Simulation summary

crystal	system	theory	remark	energy of mixing from In6TeSe3S2 and Al6TeSe3S2 as such sheets [meV/atom]
Al₅InTeSe₃S₂	sheet	LDA	doubtful: it includes the strain energy of another functional's geometry	-3.626